{"formula": "Li₂GeTe₂", "sg": "P3̄m1", "xc": "r2SCAN+rVV10", "crystallographic density D_x [g cm⁻³]": 4.71, "cohesion energy [eV/atom]": 3.12}
{"formula": "Pt₄Pm₂P₃", "sg": "I4̄m2", "xc": "r2SCAN", "crystallographic density D_x [g cm⁻³]": 11.81, "formation energy with respect to competing phases [meV/atom]": -6, "N(E_F) [per eV per atom]": 0.23}
{"formula": "V2Ga4Ge", "sg": "P4/mbm", "xc": "r2SCAN+rVV10", "crystallographic density D_x [g cm⁻³]": 7.06, "formation energy with respect to competing phases [meV/atom]": 19, "cohesion energy [eV/atom]": 3.97, "N(E_F) [per eV per atom]": 0.37}
{"formula": "Be₄CuV", "sg": "R3̄m", "xc": "r2SCAN", "crystallographic density D_x [g cm⁻³]": 4.49, "cohesion energy [eV/atom]": 4.13, "N(E_F) [per eV per atom]": 0.25}
{"formula": "Pb4Er4HgS11", "sg": "C2/m", "xc": "PBEsol", "crystallographic density D_x [g cm⁻³]": 7.13}
{"formula": "strontium bromide", "sg": "Pca2₁", "xc": "r2SCAN", "crystallographic density D_x [g cm⁻³]": 3.99, "formation energy with respect to competing phases [meV/atom]": -825, "cohesion energy [eV/atom]": 3.90, "experiment": "SrBr2 (P4/n): cohesive energy = 263.6 kcal/mol; SrBr2 (tetragonal, P4/n): density = 4.216 g/cm³ (298 K)"}
{"formula": "spinel disodium tungstate", "xc": "r2SCAN+rVV10", "crystallographic density D_x [g cm⁻³]": 5.29, "formation energy with respect to competing phases [meV/atom]": -73, "cohesion energy [eV/atom]": 5.51}
{"formula": "YGeH", "sg": "Cmcm", "xc": "r2SCAN", "crystallographic density D_x [g cm⁻³]": 5.77, "formation energy with respect to competing phases [meV/atom]": -41, "cohesion energy [eV/atom]": 4.26, "N(E_F) [per eV per atom]": 0.17}